Task: estimate the PBEsol result for 2H-TaTe2 in P63/mmc (remark: doubtful: it includes the strain energy of another functional's geometry).
Answer: energy relative to the 1T phase -6.07 meV/atom